At the PET-OMat-S (machine-learned potential) level, CoPt2Cu3 [Pmmm, no. 47] shows a lowest zone-centre optic mode frequency (negative when imaginary) of 62.31 cm-1.